Calculated properties

| compound | symmetry | system | functional | remark | result |
|---|---|---|---|---|---|
| Y3PSb2 | P-3m1, trigonal | - | AM05 | without LO-TO splitting | ω_max(Γ) 264 cm⁻¹ |
| BaSr2FeO5 | Immm, orthorhombic | AFM, alternating (001) planes | SCAN+rVV10 | doubtful: it includes the strain energy of another functional's geometry | relative energy vs. the run started from ferromagnetic order 51.89 meV per Fe atom |
| Ba2BiSbO6 | Cm, monoclinic | - | B3PW91 | doubtful | k at 589 nm 0.215 |
| CoNi5 | Cmmm | on the lattice of CoPd5 | r2SCAN | - | electronic DOS in a window of about ±0.2 eV centered on the Fermi energy 1.261 states/eV per atom; spin polarisation near the Fermi level -77.31 %; highest spin moment of any atom 2.207 Bohr magnetons |
| RuZr5N5 | C2/m | +3% uniaxial strain along [100] | SevenNet-l3i5 (machine-learned potential) | - | volume 13.2 Å³ per atom |
| Cu2CaSiS3Se | Cm, monoclinic | - | MACE-MPA-0 (machine-learned potential) | - | volume 20.7 Å³ per atom |
| SbNiF6 | R-3, rhombohedral | pressurized to 4.5 GPa | SCAN | - | electronic DOS in a window of about ±0.2 eV centered on the Fermi energy 0.229 states/eV per atom; spin polarisation near the Fermi level -85.94 %; highest spin moment of any atom 1.704 Bohr magnetons |
| RbAgCu2H4 | F-43m, cubic | - | r2SCAN-L | - | volume 13.1 Å³ per atom |